crystal, symmetry, system, method, remark, result
Sb₄Te₃, No. 166, "Be incorporated on the Sb sublattice (6-fold site), 1 out of 16", PBEsol, -, substitutional energy 0.38 eV
IrAg₂Zn₈(001), No. 71, 17.0 Å thick layer, r2SCAN+D3(BJ)-ATM, -, WF 4.06 eV
SrCaTe4, P4/nbm, -, WC, doubtful: it includes the strain energy of another functional's geometry, ΔH_f -1.09 eV per atom
ZrWMo₂S₈, No. 156, "neutral S monovacancy (site 8 of 8), 36-site supercell", r2SCAN+rVV10, -, average nearest-neighbor outward relaxation at the defect site -0.002 Å; maximum host-atom displacement Δr_max 0.081 Å
SnSe5, C2/m, "sheet, 2 layers", HSE06+D3, -, cleavage energy E_cl 0.24 J/m²
InGa3P3Sb, Cm, -, HSE06, -, calculated electronic band gap 0.35 eV
CrIr₂Rh(100), No. 40, 8.5 Å thick layer, PET-OMat-S (machine-learned potential), -, surface energy γ 2.40 J/m²
Sn₄S₄Se₃Te, No. 8, "Bi incorporated on the Sn sublattice (site 3 of 3), 1 out of 8", PBEsol, -, substitutional energy 0.79 eV